HfO$_2$, recoiling O atom, baddeleyite structure, monoclinic angle β = 99°, a < b < c, 0 K, cell size 192 atoms, knock-on atom 3-coordinated by hafnium, initial momentum tilted about 3° from [001] and 69° from one of its outward bond vectors, recoil axis offset 1.0 Å from the oxygen atom 2.6 Å ahead by r2SCAN molecular dynamics (remark: this method missed its lab check in oxides; may be off, as a trajectory didn't conserve energy well; from the kinematics of one head-on collision with a free atom) -> minimum Xe ion energy to give the threshold recoil (for any lasting damage) 61.2 eV, minimum electron energy to give the threshold recoil (for any lasting damage) 151 keV
AlSb (space group F$\bar{4}$3m), recoiling Al atom, 144-atom cell, T = 0 K, struck atom bound to 4 Sb atoms, initial momentum tilted about 3° from [$\bar{1}$$\bar{1}$$\bar{1}$] and 68° from the direction of a bonding partner, Sb atom 4.6 Å forward along the recoil axis at a lateral offset of 2.3 Å by r2SCAN molecular dynamics (remark: not checked against measurements; may depend on the cell's size, as an interstitial ended nearer an image of its vacancy; from the kinematics of one head-on collision with a free atom) -> minimum Xe ion energy to give the threshold recoil (for any lasting damage) 41.9 eV, minimum electron energy to give the threshold recoil (for any lasting damage) 237 keV